Simulation summary

We ran transition-state theory on HSE06-D3(BJ)//r2SCAN+rVV10 on the reaction Si-H* + HfCl4 → Si-Cl* + HfHCl3 (ligand's swap with surface hydrogen) on Si(100)-(2×1), with one H on each dimer atom (1.18 nm² cell) (remark: not checked against measurements; the products lie above the transition state) and found that its log10 of the rate of crossing the barrier in s⁻¹ (from the gas at 1 Torr, per free site, 100 °C) is -6.2, its log10 of the rate of crossing the barrier in s⁻¹ (from the gas at 1 Torr, per free site, 200 °C) is -4.8, its log10 of the rate of crossing the barrier in s⁻¹ (from the gas at 1 Torr, per free site, 300 °C) is -3.8, its log10 of the rate of crossing the barrier in s⁻¹ (from the gas at 1 Torr, per free site, 400 °C) is -3.1, its log10 of the rate constant of crossing the barrier in s⁻¹ (from the adsorbed state, 100 °C) is -2.7 and its log10 of the rate constant of crossing the barrier in s⁻¹ (from the adsorbed state, 200 °C) is 0.4.